Simulation summary

formula; symmetry; case; method; remark; formation enthalpy [eV]
ordered Hg0.5Zn0.5Te; C222, #21; neutral V_Te (site 2 of 2), 24-atom cell, from the pure elements; HSE; doubtful: it includes the strain energy of another functional's geometry; 2.11
Sn2Mn2Ba; I4/mmm, #139; neutral Sn_Mn, 25-atom cell, from the pure elements; GGA-PBEsol; -; -0.11
InRhLa; P31m, #157; neutral Rh_In, 27-atom cell, from the pure elements; r²SCAN; -; 1.04
Sn2Zn3Pt2; P63/mmc, #194; neutral Zn_i, 42-atom cell, from the pure elements; WC; doubtful: it includes the strain energy of another functional's geometry; 0.83
K2RbCsOI2; I4mm, #107; neutral V_Rb, 35-atom cell, from the pure elements; HSE; doubtful: it includes the strain energy of another functional's geometry; 2.02
Al2V6C; Immm, #71; neutral v_V (14-fold site), 36-atom cell, from the pure elements; BLYP; doubtful: it includes the strain energy of another functional's geometry; 2.35
Al3Ni2CoRu2; R3m, #160; neutral Ni_Co, 32-atom cell, from the pure elements; MACE-MPA-0 (machine-learned potential); -; -0.21
InPd3As; P1, #1; neutral V_In (site 1 of 2), 30-atom cell, from the pure elements; GGA-PBEsol; -; 1.98
Nb5TaAs2P4; Cm, #8; neutral V_As (site 2 of 2), 36-atom cell, from the pure elements; PET-MAD-S 1.6 (machine-learned potential); -; 3.73
Al4Ga3InSe8; P3m1, #156; neutral Ga_Se (site 5 of 8), 48-atom cell, from the pure elements; rVV10; -; 2.65
Fe4TaSc; F-43m, #216; neutral V_Ta, 24-atom cell, from the pure elements; MACE-MPA-0 (machine-learned potential); -; 2.53
HgBaNaSb; F-43m, #216; neutral Na_Ba, 32-atom cell, from the pure elements; BLYP; -; 1.66
defect chalcopyrite cadmium thioaluminate; -; neutral V_Cd, 35-atom cell, from the pure elements; r²SCAN; doubtful: it includes the strain energy of another functional's geometry; 4.48
EuAl2Ge2; P-3m1; neutral Al-on-Eu antisite, 30-atom cell, from the pure elements; HSE; doubtful: it includes the strain energy of another functional's geometry; 3.22
WTi3GeSi7; P2, #3; neutral V_Si (site 5 of 7), 36-atom cell, from the pure elements; HSE; doubtful: it includes the strain energy of another functional's geometry; 2.37
Ir7Pt; Fm-3m; neutral O interstitial, 32-atom cell, Pt-rich; MACE-MPA-0 (machine-learned potential); -; 2.61